| crystal | case | functional | remark | reaction energy (each species adsorbed separately) [eV] |
|---|---|---|---|---|
| reaction PhEt* → cyclo[C(CHCH3)CHCHCHCHCH]* + H* on Ru(0001) | PhEt: ethylbenzene | rev-vdW-DF2 | not checked against measurements | -0.61 |